Calculated properties

cubic Cs$_{2}$InAsBr$_{6}$ (No. 225) / r2SCAN+rVV10 / magnetic moment: 0.0 Bohr magnetons per atom
tetragonal Zr$_{2}$CoH$_{5}$ (No. 108) / GGA-PBE / magnetic moment: 0.1 Bohr magnetons per atom